DFT results

Crystal & Symmetry & System & Functional & Remark & Result \\
\hline
AgLiCl$_{2}$ & R$\bar{3}$m, no. 166 & +0.5% strain applied along the [0001] axis & MACE-MPA-0+D3(BJ) (machine-learned potential) & - & lowest optical phonon frequency at Γ (imaginary shown as negative) 71.21 1/cm \\
GeSi$_{2}$C$_{2}$ & R3m, no. 160 & - & DFT (PBE) & - & mean density of states in a window of roughly ±0.2 eV centred on E$_{F}$ 0.190 states/eV per atom \\
La$_{2}$CuTiO$_{6}$ & Fm$\bar{3}$m, no. 225 & - & DFT (PBEsol) & - & magnetic moment 0.10 Bohr magnetons per atom \\
Lu$_{3}$La$_{3}$Ga$_{2}$O$_{10}$ & Fmm2, no. 42 & - & DFT (PBEsol) & - & enthalpy of formation -2.81 eV per atom \\
ordered Hf$_{0.5}$Zr$_{0.5}$N & C2, no. 5 & same cell size and shape as HfNbN$_{2}$ & DFT (r2SCAN) & - & mean density of states in a window of roughly ±0.4 eV centred on E$_{F}$ 0.273 states/eV per atom \\
Co$_{2}$Ni & Cm, no. 8 & +1% strain applied along the [001] axis & DFT (r2SCAN) & - & largest Co–ligand distance in the first coordination shell 2.488 Å; strain averaged over the two transverse directions -0.273 % \\
HfS$_{2}$ & - & nanosheet, biaxial strain ε$_{∥}$ = +1.5% & DFT (PBEsol) & - & ionization potential 6.42 eV \\
In2Al3P2As3 & R3m & -0.5% biaxial strain in the (11-20) plane & DFT (PBEsol) & doubtful & electron band mass 0.36 mₑ \\